Crystal & Symmetry & Case & Theory & Remark & Result & measured \\
\hline
HfZr2Pd & P4/mmm, no. 123 & - & PBEsol & - & density of states within about 0.4 eV of the Fermi energy 0.889 states/eV per atom & - \\
Heusler NbCo2Al & Fm-3m & neutral H interstitial, 32-atom cell & PBEsol & - & density of states within about 0.4 eV of the Fermi energy 0.566 states/eV per atom; spin polarization around the Fermi energy 2.57 %; net spin magnetization integrated over the cell 14.96 μB; largest local magnetic moment (spin contribution) 1.018 μB & - \\
Ag2H2F5 & Immm & (010) surface, 9.6 Å film & PBEsol & - & theoretical energy gap 0.00 eV & - \\
TaMoReSe6 & Cm, no. 8 & freestanding sheet, 3 layers & HSE06+D3 & doubtful & electron affinity (EA) 4.06 eV & - \\
Ba2Cu2BiS5 & C2/m, no. 12 & - & HSE06 & - & theoretical energy gap 0.00 eV & - \\
MgTaRuIr & F-43m, no. 216 & neutral Ir-on-Ru antisite (Ir_Ru), 32-atom cell, from the pure elements & r2SCAN & doubtful & ΔEf -0.04 eV & - \\
CuAgAs2O4 & P1, no. 1 & - & rSCAN & doubtful: it includes the strain energy of another functional's geometry & enthalpy of formation -0.91 eV per atom & - \\
orthorhombic SrSnO3 & Pnma & Fe substituting for Sn, 1 in 8 & r2SCAN & - & theoretical largest eigenvalue gap in the neighborhood of the Fermi level 0.839 eV; theoretical HOMO-LUMO energy gap ΔEHL 0.325 eV & undoped SrSnO3 (Pnma): band gap = 4.16 eV \\
NbMn2S6 & C2/m, no. 12 & freestanding sheet, 1 layer & LDA & doubtful: it includes the strain energy of another functional's geometry & enthalpy of formation -0.83 eV per atom & - \\
VNi7 & Fm-3m, no. 225 & W dopant on a vanadium site (W_V), 1 in 4 & r2SCAN & doubtful & lattice parameter a 7.020 Å; average distance from the dopant site to its 12 nearest neighbors 2.500 Å; volumetric strain based on volume per atom 0.846 % & - \\
Sr4AuGa & P4/mmm & (110) surface, 5.4 Å film & r2SCAN & - & density of states within about 0.2 eV of the Fermi energy 0.770 states/eV per atom & - \\
HfTaTi2Se8 & C2/m, no. 12 & - & r²SCAN+D3(BJ) & - & enthalpy of formation -1.26 eV per atom & - \\